Simulation summary

Calculations on monoclinic Ba2 Nb1 O6 Sb1 (C2/m) with DD-RSH-CAM yield a calculated smallest direct gap of 2.648 eV.
Calculations on orthorhombic ordered In₀.₅Al₀.₅S (Pnma) (at the lattice parameters of InAlSe₂) with HSE12 yield a calculated smallest direct gap of 2.151 eV.
Calculations on hexagonal ordered Mg₀.₅Hg₀.₅O (P6₃/mmc) with HSE06 yield a calculated smallest direct gap of 3.350 eV.
With evGW0@r²SCAN, we obtain for cubic H6 Na1 Ru1 Sc1 (F4̄3m) a calculated smallest direct gap of 4.026 eV.
Calculations on triclinic Ag2 S3 Se1 Si1 Sr1 (P1) with r²SCAN yield a calculated smallest direct gap of 1.421 eV.
Calculations on orthorhombic Bi1 O3 Sb1 (Pna2₁) (-3% axial strain in the [100] direction) with PBE0-1/3 yield a calculated smallest direct gap of 4.730 eV.
Calculations on orthorhombic Ag1 Te1 Tl1 (Pnma) with rMS-RPBEl yield a calculated smallest direct gap of 0.699 eV.
Calculations on lithium niobate-type ZnGeO₃ (+2% [112̄0] uniaxial strain, lateral dimensions fixed) with HSE06 yield a calculated smallest direct gap of 3.435 eV.